{"formula": "low-density a-InGaZnO4 (ρ = 4.75 g/cm³)", "case": "H atom (of a hydroxyl; nearest O at 0.989 and 1.72 Å; its O has Zn at 1.90 Å (which has 4 O), In at 2.15 Å (5 O)) at interstitial H (charge -1; as a hydroxyl; nearest metals Zn at 2.6 Å, In at 2.8 Å, In at 2.8 Å, Zn at 2.9 Å and Zn at 3.1 Å)", "xc": "HSE06 on r2SCAN geometries", "remark": "such values missed their lab check, which had only other elements; a learned potential made the glass; it may ionize in a larger cell; metals trap two of the electrons, and in HSE06 such forms are almost never as stable as charge +1", "²H quadrupole coupling constant C_Q [MHz]": 0.216, "η_Q": 0.08}